At the PET-MAD-S 1.6 (machine-learned potential) level, NbW4MoC6 in P-6m2 (-1% biaxial strain in the (0001) plane) shows a ΔE vs. the undeformed cell of 4.430 meV/atom and a mean in-plane stress (negative in compression) of -6.672 GPa.
According to PET-MAD-S 1.6+D3(BJ) (machine-learned potential), rhombohedral HfBaN₂ in R3m ((0001)-plane biaxial strain: +2.4%, cell clamped out of plane) has a ΔE vs. the undeformed cell of 14.26 meV/atom and a mean in-plane stress (negative in compression) of 4.696 GPa.
According to PBE+D3(BJ), MgZnO2 in R-3m (-0.5% biaxial strain in the (0001) plane) has a ΔE vs. the undeformed cell of 0.732 meV/atom and a mean in-plane stress (negative in compression) of -1.813 GPa.
At the PBE level, orthorhombic Nb₃AsP₂ in Imm2 (uniaxial strain ∥ [100]: +2%) shows a ΔE vs. the undeformed cell of 4.468 meV/atom and an applied uniaxial stress (σ > 0 for tension) of 4.361 GPa.
At the MACE-MPA-0 (machine-learned potential) level, tetragonal Y₃Si₆N₁₁ in P4bm ((001) biaxial strain, ε = -0.5%) shows a ΔE vs. the undeformed cell of 0.684 meV/atom and a mean in-plane stress (negative in compression) of -1.827 GPa.
According to PET-MAD-S 1.6+D3(BJ) (machine-learned potential), In8TeSSe6 in Cm (+1.6% biaxial strain in the (100) plane) has a ΔE vs. the undeformed cell of 3.845 meV/atom and a mean in-plane stress (negative in compression) of 1.242 GPa.
At the MACE-MPA-0 (machine-learned potential) level, GeSi3 in Pmn21 (-0.75% biaxial strain in the (001) plane) shows a ΔE vs. the undeformed cell of 0.912 meV/atom and a mean in-plane stress (negative in compression) of -0.926 GPa.
At the PET-MAD-S 1.6 (machine-learned potential) level, AuCuSn2 in P-3m1 (-4.5% uniaxial strain along [1-100]) shows a ΔE vs. the undeformed cell of 8.214 meV/atom and an applied uniaxial stress (σ > 0 for tension) of -2.960 GPa.
At the PET-OMAD-S (machine-learned potential) level, a nanosheet of W₃S₅Se (uniaxial strain of +0.75% parallel to the shortest primitive vector) shows a ΔE vs. the undeformed cell of 0.495 meV/atom and a uniaxial membrane stress (negative in compression) of 0.850 N/m.
According to PBE, fluorite CaF₂ ((001) biaxial strain, ε = -3%) (remark: doubtful: it includes the strain energy of another functional's geometry) has a ΔE vs. the undeformed cell of 28.79 meV/atom.
At the r2SCAN level, ZrSiC2 in R3m (+2.25% uniaxial strain along [0001], other dimensions held) shows a ΔE vs. the undeformed cell of 7.565 meV/atom and an applied uniaxial stress (σ > 0 for tension) of 7.887 GPa.
According to PBE+D3(BJ), monoclinic W₃NbS₇Se in Pm (uniaxial strain ∥ [010]: +0.75%) has a ΔE vs. the undeformed cell of 0.627 meV/atom and an applied uniaxial stress (σ > 0 for tension) of 1.552 GPa.
According to rev-vdW-DF2, rhombohedral PdPtRb₄F₁₂ in R3̄m ((0001)-plane biaxial strain: -2.4%, cell clamped out of plane) has a ΔE vs. the undeformed cell of 3.665 meV/atom and a mean in-plane stress (negative in compression) of -1.478 GPa.
According to PET-MAD-S 1.6 (machine-learned potential), NaSrP in P-62m (-1% biaxial strain in the (0001) plane) has a ΔE vs. the undeformed cell of 1.340 meV/atom and a mean in-plane stress (negative in compression) of -0.861 GPa.
At the rigid-ion Morse (force field) level, cubic Cr₂MnO₄ in F4̄3m ((001) biaxial strain, ε = -2%) shows a ΔE vs. the undeformed cell of 4.992 meV/atom and a mean in-plane stress (negative in compression) of -3.732 GPa.
At the PET-MAD-S 1.6 (machine-learned potential) level, orthorhombic IrVSi₂ in Pmc2₁ ((001)-plane biaxial strain: -3%, cell clamped out of plane) shows a ΔE vs. the undeformed cell of 39.48 meV/atom and a mean in-plane stress (negative in compression) of -16.80 GPa.